MnO4 (P2/m), spins alternating (001) planes; r2SCAN+D3(BJ); total magnetic moment per atom 0.00 μB per atom